First-principles data

DFT-r2SCAN predicts that Ni9MnLa2 in Cmmm has a calculated density of 8.30 g cm⁻³, a cohesion energy of 4.66 eV atom⁻¹ and a N(E_F) of 0.644 per eV per atom.
r²SCAN+U gives LiMnF4 in R3 a calculated density of 2.45 g cm⁻³ and an energy above the lowest-energy combination of other phases of 229 meV per atom.
DFT-r2SCAN predicts that AuNaSb in Pnma has a calculated density of 8.01 g cm⁻³, a cohesion energy of 2.76 eV atom⁻¹ and a N(E_F) of 0.44 per eV per atom.
DFT-r2SCAN gives Sr2H3 in P6_3/mmc a calculated density of 3.47 g cm⁻³, an energy above the lowest-energy combination of other phases of 85 meV per atom, a cohesion energy of 2.63 eV atom⁻¹ and a N(E_F) of 0.09 per eV per atom.
r²SCAN+rVV10 gives Hg3AsS4Cl in P63mc a calculated density of 6.43 g cm⁻³, an energy above the lowest-energy combination of other phases of 6 meV per atom and a cohesion energy of 2.44 eV atom⁻¹.
DFT-r2SCAN gives La2Au3Ga5 in P4mm a calculated density of 9.78 g cm⁻³, a cohesion energy of 3.95 eV atom⁻¹ and a N(E_F) of 0.36 per eV per atom.
r²SCAN+U predicts that TiNi4GeO8 in F-43m has a calculated density of 5.62 g cm⁻³ and an energy above the lowest-energy combination of other phases of 2 meV per atom.
r²SCAN+rVV10 gives HgBa2 in I4/mmm a calculated density of 5.94 g cm⁻³, an energy above the lowest-energy combination of other phases of -35 meV per atom, a cohesion energy of 2.17 eV atom⁻¹ and a N(E_F) of 1.00 per eV per atom.
r²SCAN+U predicts that PdCoRb2F6 in C2/m has a calculated density of 4.74 g cm⁻³ and an energy above the lowest-energy combination of other phases of 54 meV per atom.
DFT-r2SCAN predicts that GaCr6Ge in Pm-3 (no spin) has a calculated density of 8.01 g cm⁻³, a cohesion energy of 3.34 eV atom⁻¹ and a N(E_F) of 0.78 per eV per atom.
DFT-PBE gives V2YB6 in P6/mmm a calculated density of 5.22 g cm⁻³, an energy above the lowest-energy combination of other phases of 34 meV per atom, a cohesion energy of 6.52 eV atom⁻¹ and a N(E_F) of 0.29 per eV per atom.
DFT-r2SCAN predicts that Co2NaSe2 in I4/mmm has a calculated density of 5.21 g cm⁻³, a cohesion energy of 3.62 eV atom⁻¹ and a N(E_F) of 0.41 per eV per atom.
r²SCAN+D4 gives NSF in P1 a calculated density of 2.03 g cm⁻³. As measured, NSF (tetragonal, P-421c) has a density of 2.326 g/cm³ (293 K).
DFT-r2SCAN gives FeMgBa2O6 in Fm-3m a calculated density of 5.93 g cm⁻³, an energy above the lowest-energy combination of other phases of 51 meV per atom, a cohesion energy of 5.05 eV atom⁻¹ and a N(E_F) of 0.45 per eV per atom.
optB86b-vdW predicts that Bi4Ac4LaCsS2 in P-3m1 has a calculated density of 7.68 g cm⁻³ and an energy above the lowest-energy combination of other phases of 26 meV per atom.
DFT-PBE predicts that TbCoSi2 in Cmcm has a calculated density of 7.00 g cm⁻³, an energy above the lowest-energy combination of other phases of 22 meV per atom and a N(E_F) of 0.43 per eV per atom.
r²SCAN+U predicts that CrSrP2O7 in P2_1/c has a calculated density of 3.68 g cm⁻³ and an energy above the lowest-energy combination of other phases of 0 meV per atom.
r²SCAN+D3 predicts that ordered Hg2Br0.5Cl0.5 in R3m has a calculated density of 9.32 g cm⁻³ and an energy above the lowest-energy combination of other phases of 15 meV per atom.
DFT-r2SCAN predicts that silver orthovanadate in P1 has a calculated density of 6.03 g cm⁻³, an energy above the lowest-energy combination of other phases of 50 meV per atom and a cohesion energy of 4.29 eV atom⁻¹.
r²SCAN+rVV10 predicts that CsAg(NO3)2 in C2/m has a calculated density of 4.06 g cm⁻³, an energy above the lowest-energy combination of other phases of -2 meV per atom and a cohesion energy of 3.80 eV atom⁻¹.
DFT-r2SCAN predicts that U2N2Se in I4/mmm has a calculated density of 10.72 g cm⁻³ and a cohesion energy of 6.38 eV atom⁻¹.
DFT-r2SCAN predicts that CeNiGa in P-62m has a calculated density of 8.29 g cm⁻³, an energy above the lowest-energy combination of other phases of -44 meV per atom, a cohesion energy of 4.42 eV atom⁻¹ and a N(E_F) of 0.64 per eV per atom.
r²SCAN+U predicts that V3O7 in P-1 has a calculated density of 3.82 g cm⁻³. In experiments on V3O7 (C2/c), the density is 3.61 g/cm³.
DFT-r2SCAN predicts that Hf2LaNaS6 in C2/m has a calculated density of 4.50 g cm⁻³, an energy above the lowest-energy combination of other phases of 67 meV per atom and a cohesion energy of 5.45 eV atom⁻¹.
DFT-r2SCAN gives VK2H7 in P3m1 (no spin) a calculated density of 1.51 g cm⁻³ and a cohesion energy of 2.31 eV atom⁻¹.
r²SCAN+rVV10 gives FeLuI in P-3m1 a calculated density of 7.90 g cm⁻³, an energy above the lowest-energy combination of other phases of 72 meV per atom, a cohesion energy of 4.31 eV atom⁻¹ and a N(E_F) of 0.31 per eV per atom.
DFT-r2SCAN predicts that barium monoaluminate in P2_12_12_1 has a calculated density of 4.07 g cm⁻³, an energy above the lowest-energy combination of other phases of -22 meV per atom and a cohesion energy of 6.27 eV atom⁻¹. In the lab, BaAl2O4 (P63) shows a density of 3.99 g/cm³.
r²SCAN+rVV10 gives YKrCl3 in Pm-3m a calculated density of 3.16 g cm⁻³, an energy above the lowest-energy combination of other phases of 58 meV per atom and a cohesion energy of 3.78 eV atom⁻¹.
r²SCAN+U gives dichromium pentoxide in I2_13 a calculated density of 1.60 g cm⁻³, an energy above the lowest-energy combination of other phases of 205 meV per atom and a N(E_F) of 0.19 per eV per atom.
DFT-r2SCAN predicts that SnSrS3 in Pnma has a calculated density of 4.37 g cm⁻³, an energy above the lowest-energy combination of other phases of 4 meV per atom and a cohesion energy of 4.08 eV atom⁻¹.
DFT-r2SCAN predicts that tricalcium silicate in R-3 has a calculated density of 2.52 g cm⁻³, an energy above the lowest-energy combination of other phases of 224 meV per atom and a cohesion energy of 5.87 eV atom⁻¹. Measurements on Ca3SiO5 (phase not stated) find a density of 3.139 g/cm³ (298 K).
DFT-r2SCAN gives SnNa2TeO6 in P2_1/c a calculated density of 5.65 g cm⁻³, an energy above the lowest-energy combination of other phases of 43 meV per atom and a cohesion energy of 4.11 eV atom⁻¹.